{"formula": "MgCdHgTe3", "sg": "P-4m2", "case": "Mn substituting for Cd, 1 in 4", "xc": "PBEsol+DMFT", "largest lasting moment of a d shell in the paramagnet [μB]": 4.815, "largest instantaneous moment of a d shell [μB]": 4.835}
{"formula": "LaCO (010) surface", "sg": "C2/m, monoclinic", "case": "5.9 Å thick", "xc": "DFT-LDA", "theoretical smallest direct gap [eV]": 2.819}